Simulation summary

CaCoNiSi2 [I-4m2] was studied in r2SCAN (remark: the magnetic order is undecided), where its largest local moment equals 1.02 Bohr magnetons, its Js equals 0.00 T, its magnitude of the spin polarisation P at the Fermi energy equals 0.00 % and its energy change from FM to the most stable non-FM ordering equals -3 meV per magnetic atom.

Within PBEsol+DMFT at 600 K, CaV2O5 [Pmmn] is found to have a magnetic-ion contribution to the states at the poorer edge of that gap of 84 %.

MgNi2O4 [I41/amd] was studied in r2SCAN, where its shear elastic modulus equals 63 GPa and its E equals 170 GPa.

Within r²SCAN+rVV10, Mg2ZnTe3 [Cmc21] is found to have a magnetic moment of 0.00 μB/atom.

Within r²SCAN+rVV10, Y5ScN6 [C2/m] is found to have a D_calc of 5.65 g/cm3, an E_compound − E_competing phases of 35 meV atom⁻¹ and an E_coh per atom of 6.60 eV/atom.

MgMoO3 [Pnma] was studied in r²SCAN+U, where its atomic volume equals 10.7 Å3/atom.

Within r²SCAN+DMFT at 600 K with a fixed double counting, Fe2Co3Al [Cmmm] (double counting: fixed, bands: r2scan, kelvin: 600) is found to have a magnetic-ion character at the poorer band edge in DMFT, set to 0 if gapless or if a wide band determines the gap of 0.00 %.

Within r²SCAN+U, BiNiO(AsO4) [P-1] is found to have a D_calc of 6.71 g/cm3 and an E_compound − E_competing phases of -12 meV atom⁻¹.